Calculated properties

r²SCAN predicts that Sr2LuSbO6 (C2/m, No. 12) (remark: doubtful: two programs disagree under PBEsol) has a harmonic average of the effective mass of holes over crystal directions of 1.401 mₑ.